We ran HSE on Na4Bi3InS8 [R-3m, rhombohedral] and found that its theoretical band gap with SOC is 1.84 eV.

We ran r²SCAN on Sr2GdBiO6 [P21/c, monoclinic] and found that its average Bader charge of Sr is 1.62 e, its average Bader charge of Gd is 2.13 e, its average Bader charge of Bi is 2.58 e and its average Bader charge of O is -1.33 e.

When La2Pd6Sb [C2/m] is calculated with r²SCAN, the color coordinate L* is 74, the CIELAB red-green coordinate a* is 1, the b* (CIELAB color) is 3 and the colour coordinate C* (CIELAB) is 4.

We ran r²SCAN on Rh2TiIn [I4/mmm] and found that its intensity reflection coefficient at 450 nm is 56 %, its intensity reflection coefficient at 550 nm is 50 %, its intensity reflection coefficient at 633 nm is 52 % and its intensity reflection coefficient at 650 nm is 52 %.

When Zr2Pd [I4/mcm, tetragonal] is calculated with r²SCAN, the mean Zr Bader volume is 19.1 Å3 and the mean Pd Bader volume is 22.4 Å3.

We ran r²SCAN on ordered Hf0.5Ti0.5Fe [P4/mmm, tetragonal] and found that its DOS at E_F is 0.17 per eV per atom.

When K3EuSi2O7 [P63/mmc, hexagonal] is calculated with r²SCAN, the effective mass of holes in the a–b plane is 13 m_0 and the m_h* along c is 12 m_0.

We ran r²SCAN on AgIrF5 [C2/c] and found that its average volume per atom is 15 A^3/atom.

When Rb3VS3 [P21/c, monoclinic] is calculated with r2SCAN+rVV10, the energy above the hull (EAH) is 0.0 meV per atom, the cohesive energy is 3.74 eV/atom and the mass density is 3.18 g/cc.

When Ca3Ir [Cmcm] is calculated with r2SCAN+rVV10, the real part ε_1 of the complex permittivity for 633 nm light is -1.2 and the imaginary dielectric function ε_2(633 nm) is 14.

We ran r²SCAN on SrLaPd4Sn2 [P-6m2] and found that its color coordinate L* is 68, its CIELAB red-green coordinate a* is 2, its b* (CIELAB color) is 3 and its colour coordinate C* (CIELAB) is 3.

We ran r²SCAN on SrIr2CuGa4 [R-3m, rhombohedral] (remark: metallic, and in good metals electrons carry most of the heat) and found that its B/G is 2.70, its speed of longitudinal sound waves is 3.75 km/s, its shear wave velocity is 1.87 km/s, its average acoustic velocity is 2.10 km/s, its Debye temperature (Θ_D) is 238 K and its lower limit of lattice thermal conductivity is 0.61 W/m·K.

When K3Mg2SbO6 [C2/m, monoclinic] is calculated with r²SCAN, the theoretical energy gap is 4.0 eV.

We ran r²SCAN on Cs2NaAu3(CN)6 [P63/mmc, hexagonal] and found that its splitting of the top two valence bands is 0.00 eV.

When the 99Ru Mössbauer effect in Li4GeRuO6 [C2, monoclinic] is calculated with r²SCAN, the Ru isomer shift δ (vs. Ru metal) is -0.24 mm/s, the e²qQ for Ru is -1.51 mm/s, the electric field gradient (EFG) V_zz at ruthenium nuclei is -19.5 ×10²¹ V/m² and the quadrupole asymmetry parameter for ruthenium is 0.05.

When Sr2Pt3InSi4 [P-4m2, tetragonal] is calculated with r²SCAN, the theoretical energy gap is 0.0 eV.

When TlLuSe2 [R-3m, rhombohedral] is calculated with r2SCAN+rVV10, the average Bader charge of Tl is 0.58 e, the average Bader charge of Lu is 1.91 e and the average Bader charge of Se is -1.24 e.

We ran r²SCAN on K2Pt(NO2)4Cl2 [P21/c, monoclinic] and found that its shear elastic modulus is 6.2 GPa, its Young's modulus is 16.4 GPa, its Poisson's ratio (μ) is 0.33, its mass density is 3.06 g/cc, its bulk modulus is 14.8 GPa and its universal anisotropic index is 7.2.

We ran r²SCAN on FePd5Te [P4/mmm, tetragonal] and found that its magnitude of the spin contribution to the iron magnetic moment in the presence of SOC is 3.61 μ_B and its magnitude of the spin contribution to the palladium magnetic moment in the presence of SOC is 0.17 μ_B.

When Cs3AuIBr [P21/m, monoclinic] is calculated with r2SCAN+rVV10, the energy above the hull (EAH) is 96 meV per atom, the cohesive energy is 2.81 eV/atom, the mass density is 4.38 g/cc and the DFT+SOC formation energy is -1.282 eV/atom.

When Lu5Ge3O [P63/mcm, hexagonal] is calculated with r²SCAN, the ε_2 at 0.5 eV excluding the intraband (Drude) term is 37, the ε_2 at 0.75 eV excluding the intraband (Drude) term is 18, the ε_2 at 1 eV excluding the intraband (Drude) term is 19, the ε_2 at 1.25 eV excluding the intraband (Drude) term is 19, the ε_2 at 1.5 eV excluding the intraband (Drude) term is 18 and the ε_2 at 2 eV excluding the intraband (Drude) term is 13.

When Fe2VS4 [P-1] is calculated with r²SCAN, the electric field gradient (EFG) V_zz at iron nuclei is -4.97 ×10²¹ V/m², the quadrupole asymmetry parameter for iron is 0.90, the electric field gradient (EFG) V_zz at vanadium nuclei is -2.98 ×10²¹ V/m², the quadrupole asymmetry parameter for vanadium is 0.77, the absolute value of eQV_zz/h at the vanadium nucleus is 3.75 MHz and the highest V NQR frequency is 0.752 MHz.

We ran r2SCAN+rVV10 on C18H13ClN2O [P-1] and found that its mean C Bader volume is 10.3 Å3, its mean H Bader volume is 5.9 Å3, its mean O Bader volume is 13.2 Å3, its mean N Bader volume is 19.1 Å3 and its mean Cl Bader volume is 30.2 Å3.

When Na3LiPa2Te6 [C2/m] is calculated with r2SCAN+rVV10, the electron DOS effective mass is 13 m_0, the electron effective density of states (Nc) at 300 K is 1.2e+21 cm^-3, the CB1–CB2 separation within the CBM spin channel is 0.00 eV, the valence-band density-of-states effective mass is 30 m_0, the effective density of states for holes at T = 300 K is 4.2e+21 cm^-3 and the spacing between the uppermost valence band and the next one of like spin is 1.05 eV.